First-principles data

crystal & case & method & remark & stable charge with the Fermi level at the VBM of GaAs [e] & stable charge with the Fermi level at the CBM of GaAs [e] \\
\hline
V_As near the HfO$_2$/GaAs(110) interface & depth 3.1 Å into GaAs from interface 1 (top GaAs(110)/HfO$_2$ interface), bonded to 4 Ga & DFT-HSE06 & one site in one model; shallow levels aren't counted; the defect moves or rebonds away from this site & 1 & -3 \\
interstitial H in the near-interface region of a pseudomorphic Al$_{0.25}$Ga$_{0.75}$As/GaAs(001) heterostructure & 2.8 Å into the Al0.25Ga0.75As from interface 1, bonded to 1 As + 1 Ga at charge +1, bonded to 1 Al at charge -1 & TASK & one site in one model; shallow levels aren't counted; its depth differs with its charge & 1 & -1 \\